DFT results

formula, space group, system, functional, remark, result
Ti2GeN, "R-3m, no. 166", "silicon at the germanium position, 1 out of 7", DFT (LDA), -, density of states within about 0.4 eV of the Fermi level 0.679 states/eV per atom
YLiS2, "R-3m, no. 166", -, SG4, -, volume 19.5 Å³/atom
SnC, "R-3m, no. 166", "(11-20) surface plane, thickness t = 3.5 Å", r²SCAN+rVV10, -, density of states within about 0.2 eV of the Fermi level 0.507 states/eV per atom
NiVO4, C2/c, "(110) surface, 13.6 Å film", hybrid DFT (HSE06), "doubtful: the run may have ended in a false, metastable or unconverged electronic or spin state", computed band gap 0.00 eV
tetragonal NbLaO4, -, "(1 0 1) surface plane, thickness t = 9.7 Å", r²SCAN+rVV10+SOC, -, ionization energy 5.63 eV
Al8Au4CaSi, "P4mm, no. 99", "neutral missing gold atom (site 1 of 4), pure-element reservoirs, 28-atom supercell", DFT (r2SCAN), -, defect formation energy 3.01 eV
In2Ba3As4, "C2/m, no. 12", -, PET-MAD-S 1.6 (machine-learned potential), -, lowest optical phonon at the zone centre (negative if imaginary) 47.79 cm⁻¹
WMnAl2O8, "Cmmm, no. 65", "neutral manganese antisite on the aluminum site, pure-element reservoirs, 48-atom supercell", DFT-PBEsol, -, defect formation energy 3.16 eV